Calculated properties

- Co3 Fe1 Si4 Y2 (P-4m2), neutral missing silicon atom (V<sub>Si</sub>) (next to 2 Co, 2 Fe and 1 Si), supercell of 40 atoms: r2SCAN (remark: doubtful) average outward displacement of the defect's nearest neighbors -0.176 Å, maximum atomic displacement in the host lattice 0.419 Å
- Al1 Cu1 Zn2 (1 0 0) (Pmmn), d<sub>slab</sub> = 6.4 Å: PBEsol N(E) within ~0.2 eV of E<sub>F</sub> 0.329 states/eV per atom
- Hf3 S8 Sn1 (P2/m), substitutional lanthanum impurity at the hafnium site (La<sub>Hf</sub>) (site 1 of 2), 1 out of 6: r2SCANh computed maximum bandgap in the neighbourhood of the Fermi energy 0.865 eV, computed ε(lowest unoccupied) − ε(highest occupied) 0.000 eV
- Ca2 Cd1 O3, slab cut parallel to the (001) plane, t<sub>film</sub> ≈ 10 Å, surface ∥ parent {110}_cubic, outermost Ca → Sr: HSE06 computed smallest valence-to-conduction band gap at the same k-point 2.223 eV
- Au1 Ga3 Y3 Zn2 (P-62m): MACE-MPA-0 (machine-learned potential) isotropic shear modulus μ (Hill approximation) 39.61 GPa, polycrystalline Young's modulus (Hill) 101.9 GPa, elastic tensor component C<sub>11</sub> 121.0 GPa, elastic tensor component C<sub>12</sub> 51.49 GPa, elastic tensor component C<sub>13</sub> 62.23 GPa, elastic tensor component C<sub>33</sub> 123.8 GPa
- Al2 Co2 Si1 (P-3m1), substitutional cadmium impurity at the aluminum site (Cd<sub>Al</sub>), 1 out of 12: mBEEF (remark: doubtful: it includes the strain energy of another functional's geometry) substitution energy E<sub>sub</sub> 2.00 eV
- delafossite PdCoO<sub>2</sub> (R-3m), substitutional niobium impurity at the cobalt site (Nb<sub>Co</sub>), 25% Nb substitution: LDA (remark: doubtful: the smearing may have much effect on the result) net spin magnetisation per cell 0.000 μB, maximum local spin moment 0.000 μB
- Cu2 O3 Sr1 (Cmmm), substitutional carbon impurity at the oxygen site (C<sub>O</sub>) (6-fold site), 5.56% C substitution: r2SCAN cell parameter a 3.961 Å, b-axis length 11.37 Å, c 3.579 Å, ⟨d<sub>NN</sub>⟩ (dopant site, 2-fold coordination) 1.804 Å, relative change in volume per atom 1.832 %
- RbLiBr2 (Immm), neutral Li interstitial, 40-atom cell, from the pure elements: SevenNet-0 (machine-learned potential) energy of formation -0.94 eV
- Ge4STe3 (Cm), neutral O interstitial, 32-atom cell, from the pure elements: HSE06 energy of formation -0.51 eV
- M-type yttrium tantalate, substitutional molybdenum impurity at the yttrium site (Mo<sub>Y</sub>), 1 out of 8: PBEsol net spin magnetisation per cell 3 μB, maximum local spin moment 1.760 μB
- Mn1 Pt2 Zr1 (1 0 0) (I-4m2), d<sub>slab</sub> = 5.9 Å: HSE06 N(E) within ~0.2 eV of E<sub>F</sub> 0.524 states/eV per atom, spin polarisation near the Fermi level -2.48 %, maximum local spin moment 4.410 μB
- N4 Nb3 Zr1 (P-6m2): r2SCAN N(E) within ~0.4 eV of E<sub>F</sub> 0.253 states/eV per atom
- LaY3S6 (P21/m): PET-OMAD-S (machine-learned potential) formation energy -2.13 eV atom⁻¹
- Co8 Ru1 S8 (I4/mmm), substitutional selenium impurity at the sulfur site (Se<sub>S</sub>) (4-fold site), 1 out of 16: mBEEF N(E) within ~0.4 eV of E<sub>F</sub> 0.483 states/eV per atom
- Bi1 Mn1 Se3 (0 1 0) (P2<sub>1</sub>/m), d<sub>slab</sub> = 3.6 Å: PBEsol (remark: doubtful) N(E) within ~0.2 eV of E<sub>F</sub> 0.428 states/eV per atom, spin polarisation near the Fermi level 15.99 %
- Ag3 Rb1 Se2 (P-3m1): vdW-DF (remark: doubtful: it relaxed to a cell whose proportions differ from the given one's by over 8%) K<sub>0</sub> 17 GPa
- Au2SnSb2 (R-3m), (10-11) surface, 10.6 Å film: PBEsol surface energy γ 0.80 J m⁻²
- Ag1 Rb2 S4 Ta1 (Fddd): HSEsol computed smallest valence-to-conduction band gap at the same k-point 3.501 eV
- A15 Nb<sub>3</sub>Pt (Pm-3n), substitutional tungsten impurity at the niobium site (W<sub>Nb</sub>), 1 out of 24: PBEsol substitution energy E<sub>sub</sub> 0.61 eV
- Li2 Mg1 S1 Se3 Sn1 (Pc): r2SCAN formation energy -1.15 eV atom⁻¹
- Au1 In4 Ni1 (1 0 1) (P4/mmm), d<sub>slab</sub> = 14.6 Å: PBEsol E<sub>vac</sub> − E<sub>F</sub> 4.13 eV
- Ca5 Mn1 Se6 (C2/m), neutral missing calcium atom (V<sub>Ca</sub>) (site 1 of 3), 36 atoms per supercell, pure elements as reference: LDA (remark: doubtful: it includes the strain energy of another functional's geometry) energy of formation 5.52 eV
- Ca2In8Ga (Cmmm), Cd substituting for In (site 3 of 3), 1 in 24: N12 N(E) within ~0.4 eV of E<sub>F</sub> 0.472 states/eV per atom